Within PBEsol, the band of the bend of OH bonded to Hf and two Zr (the lower in wavenumber of 2 such; one mode per cell) at the reacting site before the step O-HfCl3* + H2O → O-HfCl2(OH)* + HCl (earlier: HfCl4 binds at O-H and loses Cl as HCl) on hydroxylated (-111) surface of monoclinic ZrO2 with 4.5 bridging OH groups per nm² (cell area 1.3 nm²) (remark: not checked against measurements) is found to have an infrared intensity (per cell, field normal to the surface) of 14 km/mol. Within HISS, the (In_Zn + V_O) complex in wurtzite zinc(II) oxide (overall spin moment 0 μB when the defect charge is +3, 1 μB when it is +2, metastable arrangement when it is +3) (remark: one charge is never the lowest (negative U); the pair isn't bound at some charges; such values missed their lab check) is found to have a vertical emission energy if radiative (electron capture at charge +3) of 0.89 eV and a vertical photoionization energy (hole release from charge +3) of 2.57 eV. near-interface V_Al, SiO2 on the polar faces of Al0.25Ga0.75N (3.1 Å into the Al0.25Ga0.75N from interface 1, the metal face, (0001), of Al0.25Ga0.75N against SiO2, at a site bonded to 4 N, Fermi level at the VBM of Al0.25Ga0.75N, against fcc Al) was studied in HSE06 (remark: one site in one model; the defect moves or rebonds away from this site; not converged with the cell's size; an unsure charge correction; a hybrid's energy for a metal is a doubtful reference; not checked against measurements), where its formation energy (charge +4) equals 6.13 eV. the reaction Al(EtCp)(CH3)2* → Al(CH3)2* + (EtCp)* on Al/Ir-terminated IrAl(110) was studied in harmonic transition-state theory on optB88-vdW//rev-vdW-DF2 (remark: the same calculation in rev-vdW-DF2 missed its lab check on barriers; an adsorbate's ring lies on the surface, and has nearly left its metal), where its log10 of the forward rate constant in s⁻¹ (200 °C) equals 8.9, its log10 of the forward rate constant in s⁻¹ (300 °C) equals 9.7 and its log10 of the forward rate constant in s⁻¹ (400 °C) equals 10.3.